Computed values

Compound & Space group & Theory & Result \\
\hline
Ruddlesden-Popper barium orthoplumbate & I4/mmm, No. 139 & r²SCAN0, of the electrons alone, at long wavelengths & optical anisotropy Δn 0.042; real part of the refractive index 2.007 \\
(011) kotoite-type magnesium orthoborate surface & - & r2SCAN & ionization potential (IP) 6.63 eV \\
barium pyrovanadate & P-1, No. 2 & r2SCAN & formation enthalpy -3.05 eV per atom \\
BaSrMn2O6 & P63/mmc & r²SCAN+U & V/N 12.2 Å³ per atom \\